Mg₂Pb₃S₃Se₂ (space group No. 166), biaxially strained by -1% in the (10-10) plane by DFT (PBEsol) (remark: without LO-TO splitting) => maximum zone-center phonon frequency (no LO-TO splitting) 296 cm-1